First-principles data

crystal	case	functional	remark	minimum Au–Si interatomic distance in charge state -2 [Å]	minimum Au–Si interatomic distance in charge state -4 [Å]
zircon-type ZrSiO$_4$	gold at an interstitial site ($\mathrm{Au_{i}}$)	HSE06	this charge state isn't settled	2.27	2.36